Calculated properties

DFT (r2SCAN) gives ScMgPd4In2 [R-3m] an atomic volume of 17.0 Å3/atom.
DFT (r2SCAN) predicts that YAg5Zn2 [Immm] has an atomic volume of 18.7 Å3/atom.